First-principles data

With Stillinger-Weber (force field), we obtain for CdHgZnS3 in Imm2 a volume of 23.1 Å³ per atom.